Formula  Space group  Method  Result  experiment
monoclinic Ba4Pd11Cd2  C2/m  r2SCAN  density ρ 8.55 g/cm^3; cohesive energy E_c 3.71 eV/atom; density of states at the Fermi level 0.446 per eV per atom  -
rhombohedral TlSbF6  R-3  r2SCAN  density ρ 5.66 g/cm^3; ΔE vs. competing phases -169 meV atom⁻¹; cohesive energy E_c 3.71 eV/atom  -
Ta2NbBi  I4/mmm  r²SCAN+rVV10  density ρ 12.68 g/cm^3; ΔE vs. competing phases 17 meV atom⁻¹; cohesive energy E_c 6.51 eV/atom; density of states at the Fermi level 0.82 per eV per atom  -
EuCu4As2  R-3m  r2SCAN  density ρ 8.14 g/cm^3; ΔE vs. competing phases 24 meV atom⁻¹; cohesive energy E_c 3.80 eV/atom; density of states at the Fermi level 0.33 per eV per atom  -
NaBaPtSb  F-43m  r2SCAN  density ρ 8.04 g/cm^3; cohesive energy E_c 3.42 eV/atom; density of states at the Fermi level 0.01 per eV per atom  -
orthorhombic PbHfSi2O8  Pmma  r²SCAN+rVV10  density ρ 7.11 g/cm^3; ΔE vs. competing phases 56 meV atom⁻¹; cohesive energy E_c 6.24 eV/atom  -
cubic PaRu3B  Pm-3m  r2SCAN  density ρ 12.45 g/cm^3; ΔE vs. competing phases -37 meV atom⁻¹; cohesive energy E_c 6.92 eV/atom; density of states at the Fermi level 0.33 per eV per atom  -
NiAs-type MgPo  P6_3/mmc  r²SCAN+rVV10  density ρ 6.80 g/cm^3; cohesive energy E_c 2.85 eV/atom  density 6.7 g/cm³ (NiAs type, calculated from lattice parameters)
Cu2Al3  P-3m1  r2SCAN  density ρ 4.75 g/cm^3; ΔE vs. competing phases 30 meV atom⁻¹; cohesive energy E_c 3.90 eV/atom; density of states at the Fermi level 0.19 per eV per atom  -
monoclinic Tl2ZnO2Cl4  C2/m  r²SCAN+rVV10  density ρ 5.91 g/cm^3; ΔE vs. competing phases -1 meV atom⁻¹; cohesive energy E_c 3.01 eV/atom  -
trigonal PbMgCl6  P312  r²SCAN+rVV10  density ρ 3.51 g/cm^3; cohesive energy E_c 2.99 eV/atom  -
cubic KRaAs  F-43m  r²SCAN+rVV10  density ρ 4.57 g/cm^3; ΔE vs. competing phases -26 meV atom⁻¹; cohesive energy E_c 2.78 eV/atom  -
Zr3Sn2C2  P-3m1  r2SCAN  density ρ 7.09 g/cm^3; ΔE vs. competing phases 43 meV atom⁻¹; cohesive energy E_c 6.32 eV/atom; density of states at the Fermi level 0.24 per eV per atom  -
orthorhombic Gd2Cu3  Cmce  r2SCAN  density ρ 8.72 g/cm^3; ΔE vs. competing phases 38 meV atom⁻¹; cohesive energy E_c 4.10 eV/atom; density of states at the Fermi level 0.67 per eV per atom  -
monoclinic PrCoAs2  P2_1/m  r2SCAN  density ρ 7.38 g/cm^3; density of states at the Fermi level 0.477 per eV per atom  -
cubic FeCoAlSi  F-43m  r2SCAN  density ρ 6.60 g/cm^3; ΔE vs. competing phases 20 meV atom⁻¹; cohesive energy E_c 4.81 eV/atom; density of states at the Fermi level 0.21 per eV per atom  -
Rh3PbGe2  P6/mmm  r2SCAN  density ρ 10.42 g/cm^3; ΔE vs. competing phases 65 meV atom⁻¹; cohesive energy E_c 4.87 eV/atom; density of states at the Fermi level 0.33 per eV per atom  -
Rb3ZnH5  I4/mcm  r2SCAN  density ρ 3.05 g/cm^3; ΔE vs. competing phases 0 meV atom⁻¹; cohesive energy E_c 2.02 eV/atom  -
hexagonal BaRh  P6_3/mmc  PBE  density ρ 6.54 g/cm^3; ΔE vs. competing phases -38 meV atom⁻¹; cohesive energy E_c 3.97 eV/atom; density of states at the Fermi level 0.64 per eV per atom  -
BaCaRh4  F-43m  PBE  density ρ 8.41 g/cm^3; cohesive energy E_c 4.66 eV/atom; density of states at the Fermi level 1.49 per eV per atom  -
rhombohedral LuAlO3  R3c  r2SCAN  density ρ 8.30 g/cm^3; ΔE vs. competing phases 60 meV atom⁻¹; cohesive energy E_c 6.85 eV/atom  LuAlO3 (perovskite, Pnma): density 8.34 g/cm³ (single crystal)
tetragonal BaMo2As2  P4/mbm  r2SCAN  density ρ 7.28 g/cm^3; cohesive energy E_c 4.37 eV/atom; density of states at the Fermi level 0.51 per eV per atom  -
rhombohedral Mg2Cu3Zn  R-3m  r2SCAN  density ρ 5.84 g/cm^3; ΔE vs. competing phases -6 meV atom⁻¹; cohesive energy E_c 2.94 eV/atom; density of states at the Fermi level 0.36 per eV per atom  -
trigonal CsAcO2  P-3m1  r²SCAN+rVV10  density ρ 6.96 g/cm^3; ΔE vs. competing phases 75 meV atom⁻¹; cohesive energy E_c 5.31 eV/atom  -